Simulation summary

| Crystal | System | Method | Remark | Thermodynamically stable charge state for all Fermi levels in the GaAs gap [e] |
|---|---|---|---|---|
| Ga dangling bond with As_3 back-bonding and an added F, near the HfO₂-on-GaAs(110) interface | 0.9 Å below interface 1 on the GaAs side, top HfO₂/GaAs(110) interface | r²SCAN | one site in one model; shallow levels aren't counted; a lower structure may be missing; the passivant also bonds to other atoms | 0.00 |
| near-interface oxygen vacancy in the Al₂O₃/As-terminated GaAs(001) stack | 2.5 Å inside the amorphous Al₂O₃ layer from interface 1, the top As-terminated (001) GaAs face, 3 Al neighbours bonded | HISS | one site in one model; shallow levels aren't counted | 0.00 |